| Formula | Space group | Functional | Energy to lift an f electron into the empty bands, in the Hubbard-I limit [eV] |
|---|---|---|---|
| CmPt | Pnma | DFT (PBEsol) | 3.2 |
| SrSmAl8 | P4/mmm | DFT (PBEsol) | 5.9 |